Simulation summary

V2AlC MAX phase (P63/mmc) (-3% uniaxial strain along [11-20], other dimensions held) was studied in PBEsol, where its density of states within about 0.2 eV of the Fermi level equals 0.531 states/eV per atom, its energy relative to the unstrained cell equals 12.82 meV/atom and its uniaxial stress, positive in tension equals -11.86 GPa. Ti2WPd3Ge3 (Amm2) was studied in PBEsol, where its density of states within about 0.2 eV of the Fermi level equals 0.737 states/eV per atom, its shear modulus (Hill average) equals 79.22 GPa, its Young's modulus (Hill average) equals 208.2 GPa, its Poisson's ratio (Hill average) equals 0.314, its longitudinal speed of sound in a polycrystal equals 5.415 km/s and its transverse speed of sound in a polycrystal equals 2.818 km/s. Within r²SCAN-L, Hf3VN4 (P-6m2) is found to have a density of states within about 0.2 eV of the Fermi level of 0.523 states/eV per atom. Within rVV10, VFeO3 (R3) is found to have a density of states within about 0.2 eV of the Fermi level of 0.833 states/eV per atom, a spin polarisation near the Fermi level of 16.72 % and a largest spin moment on one atom of 3.107 μB. Within PBEsol, LaScAs (P4/nmm) is found to have a density of states within about 0.2 eV of the Fermi level of 1.266 states/eV per atom, a shear modulus (Hill average) of 31.15 GPa, a Young's modulus (Hill average) of 81.47 GPa, an elastic constant C11 of 116.8 GPa, an elastic constant C12 of 56.02 GPa and an elastic constant C13 of 41.78 GPa. AgCoSe2 (I-42d) was studied in HSE06, where its density of states within about 0.2 eV of the Fermi level equals 0.314 states/eV per atom, its spin polarisation near the Fermi level equals -63.80 % and its largest spin moment on one atom equals 2.616 μB. Within HSE03+SOC, TaCuAl (I4mm) is found to have a density of states within about 0.2 eV of the Fermi level of 0.344 states/eV per atom and a mean Fermi velocity of 5.952 10⁵ m/s. Within LDA, MgRhPdZn (F-43m) is found to have a density of states within about 0.2 eV of the Fermi level of 0.308 states/eV per atom and a mean Fermi velocity of 6.609 10⁵ m/s. Ir7Zn (Fm-3m) was studied in LDA (VWN) (remark: doubtful), where its density of states within about 0.2 eV of the Fermi level equals 0.764 states/eV per atom. NbWIr6 (P-6m2) was studied in PBEsol, where its density of states within about 0.2 eV of the Fermi level equals 0.447 states/eV per atom, its shear modulus (Hill average) equals 213.2 GPa, its Young's modulus (Hill average) equals 535.7 GPa, its elastic constant C11 equals 660.6 GPa, its elastic constant C12 equals 207.5 GPa and its elastic constant C13 equals 212.5 GPa. Within PBEsol+SOC, Mn3Ni2 (Immm) (remark: doubtful) is found to have a density of states within about 0.2 eV of the Fermi level of 1.622 states/eV per atom and a largest spin moment on one atom of 0.001 μB. Within PBEsol, WRu2Zn (Fm-3m) (at 7.5 GPa) is found to have a density of states within about 0.2 eV of the Fermi level of 0.153 states/eV per atom and a mean Fermi velocity of 5.352 10⁵ m/s. InYScAl (F-43m) was studied in rSCAN, where its density of states within about 0.2 eV of the Fermi level equals 0.454 states/eV per atom and its mean Fermi velocity equals 3.536 10⁵ m/s. YCu5 (F-43m) was studied in optB86b-vdW, where its density of states within about 0.2 eV of the Fermi level equals 0.572 states/eV per atom. Within vdW-DF-C09, ScIrAg6 (Fm-3m) (with the lattice vectors of ScIrRh6) (remark: doubtful) is found to have a density of states within about 0.2 eV of the Fermi level of 0.498 states/eV per atom. Within PBEsol, Ba2AgAu4Sb3 (P-4m2) is found to have a density of states within about 0.2 eV of the Fermi level of 0.279 states/eV per atom. Ti2HfZn (I4/mmm) (with the lattice vectors of Ti2NbZn) was studied in r2SCAN, where its density of states within about 0.2 eV of the Fermi level equals 0.775 states/eV per atom, its mean Fermi velocity equals 2.395 10⁵ m/s, its Drude plasma energy (mean over directions) equals 2.717 eV, its Drude plasma energy (in the basal plane) equals 2.722 eV, its Drude plasma energy (along c) equals 2.707 eV and its resistivity times mean free path, ρλ (mean over directions) equals 22.88 10⁻¹⁶ Ω m². Li2Si (R-3m) was studied in optB88-vdW, where its density of states within about 0.2 eV of the Fermi level equals 0.188 states/eV per atom. Hf2GaC (R3m) was studied in HSE06, where its density of states within about 0.2 eV of the Fermi level equals 0.188 states/eV per atom and its mean Fermi velocity equals 7.599 10⁵ m/s. Within HSE06, TiMoN (P4/nmm) is found to have a density of states within about 0.2 eV of the Fermi level of 0.381 states/eV per atom, a shear modulus (Hill average) of 151.1 GPa, a Young's modulus (Hill average) of 383.4 GPa, an elastic constant C11 of 501.7 GPa, an elastic constant C12 of 88.91 GPa and an elastic constant C13 of 200.9 GPa. Ta2NbVN4 (P4mm) was studied in HSE06 (remark: not the ground state; doubtful), where its density of states within about 0.2 eV of the Fermi level equals 0.446 states/eV per atom. Within rev-vdW-DF2, PtSi (Pm-3m) is found to have a density of states within about 0.2 eV of the Fermi level of 0.348 states/eV per atom and a mean Fermi velocity of 9.804 10⁵ m/s. PdCuAl2 (P4/mmm) was studied in HSE06, where its density of states within about 0.2 eV of the Fermi level equals 0.165 states/eV per atom, its mean Fermi velocity equals 13.07 10⁵ m/s, its shear modulus (Hill average) equals 54.38 GPa, its Young's modulus (Hill average) equals 145.2 GPa, its elastic constant C11 equals 247.5 GPa and its elastic constant C12 equals 56.34 GPa. Within r²SCAN-L, ordered Hf0.5Ti1.5Ga (P-3m1) is found to have a density of states within about 0.2 eV of the Fermi level of 1.053 states/eV per atom. SnTiSe2Te2 (P3m1) was studied in rev-vdW-DF2, where its density of states within about 0.2 eV of the Fermi level equals 0.433 states/eV per atom. MoNi (Pmma) (+4.5% shear, axes [001] and [100]) was studied in HSE06, where its density of states within about 0.2 eV of the Fermi level equals 0.622 states/eV per atom, its mean Fermi velocity equals 4.168 10⁵ m/s, its energy relative to the unstrained cell equals 10.46 meV/atom and its shear stress equals 5.770 GPa. Within TPSS, MnAl (Pm-3m) ((111) biaxial strain, ε = +2%) is found to have a density of states within about 0.2 eV of the Fermi level of 0.652 states/eV per atom, a mean Fermi velocity of 4.545 10⁵ m/s, a spin polarisation near the Fermi level of -46.07 % and a largest spin moment on one atom of 3.196 μB. As measured, unstrained MnAl (τ, P4/mmm) has an ordered moment of 1.94 μB (for Mn). Li2GeSTe2 (P3m1) was studied in M06-SX, where its density of states within about 0.2 eV of the Fermi level equals 0.278 states/eV per atom. Within r²SCAN+D3(BJ), HfZrPtTe6 (P3m1) is found to have a density of states within about 0.2 eV of the Fermi level of 0.232 states/eV per atom. CoNi2Ga (P4/mmm) (uniaxial strain ∥ [001]: -1%) was studied in PBEsol+SOC, where its density of states within about 0.2 eV of the Fermi level equals 1.220 states/eV per atom, its largest spin moment on one atom equals 1.337 μB and its largest orbital moment on one atom, in size equals 0.106 μB. Within r2SCAN, RuN2 (Pnnm) (uniaxial strain ∥ [001]: +1.5%) (remark: doubtful: the average over energy may be far from the value at the Fermi level itself, and can even change the other way) is found to have a density of states within about 0.2 eV of the Fermi level of 0.359 states/eV per atom. Cu3SbTe4 (I-42m) was studied in vdW-DF3-opt1, where its density of states within about 0.2 eV of the Fermi level equals 0.404 states/eV per atom.